1. bare rutile TiO2(110), ordered monolayer of the phosphonic acid C7H9O3P (R-PO(OH)2 → RPO3H* + H*, R = benzyl, H* on a surface anion), 3.49 molecules per nm², 2 per cell: rev-vdW-DF2 (remark: this kind of calculation missed its lab check; sensitive to the slab's thickness; such tilts were far too large; protons moved, so the layer isn't quite the equation's product) tail tilt ⟨θ⟩ from the surface normal 48 deg
2. Al$_{2}$O$_{3}$(1$\bar{1}$02) (α phase, clean surface), ordered monolayer of the carboxylic acid C7H6O2 (R-COOH → RCOO* + H*, R = phenyl, H* on a surface anion), surface density 2.74 molecules per nm², 2 in each cell: rev-vdW-DF2 (remark: this kind of calculation missed its lab check; such tilts were far too large) tail tilt ⟨θ⟩ from the surface normal 51 deg
3. bare tetragonal SrTiO3(001), TiO2-ended, ordered monolayer of the carboxylic acid C5H10O2 (R-COOH → RCOO* + H*, R = butyl, H* on a surface anion), surface density 4.95 molecules per nm², 3 in each cell: rev-vdW-DF2 (remark: this kind of calculation missed its lab check; such tilts were far too large) tail tilt ⟨θ⟩ from the surface normal 27.7 deg
4. clean h-La$_{2}$O$_{3}$(0001) surface, ordered monolayer of the alcohol C8H18O (R-OH → RO* + H*, R = octyl, H* on a surface anion), surface density 3.74 molecules per nm², 2 in each cell: rev-vdW-DF2 (remark: this kind of calculation missed its lab check; such tilts were far too large; includes a rearrangement of the surface) tail tilt ⟨θ⟩ from the surface normal 51 deg
5. bare Cu(100) substrate, ordered monolayer of the phosphonic acid C11H26NO3P (R-PO(OH)2 → RPO3H* + ½ H2, R = 11-aminoundecyl), surface density 4.51 molecules per nm², 2 in each cell: rev-vdW-DF2 (remark: this kind of calculation missed its lab check; such tilts were far too large) tail tilt ⟨θ⟩ from the surface normal 38.5 deg
6. bare rutile GeO2(110), ordered monolayer of the phosphonic acid C8H19O3P (R-PO(OH)2 → RPO3H* + H*, R = octyl, H* on a surface anion), 3.74 molecules per nm², 2 per cell: rev-vdW-DF2 (remark: this kind of calculation missed its lab check; sensitive to the slab's thickness; such tilts were far too large; a proton has passed between the heads, so the equation gives their average form) tail tilt ⟨θ⟩ from the surface normal 49.5 deg
7. bare Ir(111), ordered monolayer of the thiol C11H24OS (R-SH → RS* + ½ H2, R = 11-hydroxyundecyl), 4.49 molecules per nm², 2 per cell: rev-vdW-DF2 (remark: this kind of calculation missed its lab check; such tilts were far too large) tail tilt ⟨θ⟩ from the surface normal 39 deg
8. Si(110), with one H on each top Si atom, ordered monolayer of the alkyne C6H10 (Si-H* + R-C≡CH → Si-CH=CHR*, R = butyl), 4.79 molecules per nm², 2 per cell: rev-vdW-DF2 (remark: this kind of calculation missed its lab check; such tilts were far too large) tail tilt ⟨θ⟩ from the surface normal 30 deg
9. bare WC(0001), ending in W, ordered monolayer of the amine C4H11N (R-NH2 → RNH2*, R = butyl), 5.47 molecules per nm², 2 per cell: rev-vdW-DF2 (remark: this kind of calculation missed its lab check; such tilts were far too large) tail tilt ⟨θ⟩ from the surface normal 3 deg
10. bare Pt(111) substrate, ordered monolayer of the alkyne C14H26 (R-C≡CH → RCC* + ½ H2, R = dodecyl), surface density 4.28 molecules per nm², 2 in each cell: rev-vdW-DF2 (remark: this kind of calculation missed its lab check; such tilts were far too large) tail tilt ⟨θ⟩ from the surface normal 40.5 deg
11. unpassivated (110) face of rutile-structured SnO$_{2}$, ordered monolayer of the carboxylic acid C7HF5O2 (R-COOH → RCOO* + H*, R = pentafluorophenyl, H* on a surface anion), surface density 3.11 molecules per nm², 2 in each cell: rev-vdW-DF2 (remark: this kind of calculation missed its lab check; sensitive to the slab's thickness; such tilts were far too large) tail tilt ⟨θ⟩ from the surface normal 21.5 deg
12. bare Ag(111) substrate, ordered monolayer of the alkyne C8H6 (R-C≡CH → RCC* + ½ H2, R = phenyl), surface density 4.63 molecules per nm², 2 in each cell: rev-vdW-DF2 (remark: this kind of calculation missed its lab check; such tilts were far too large) tail tilt ⟨θ⟩ from the surface normal 13 deg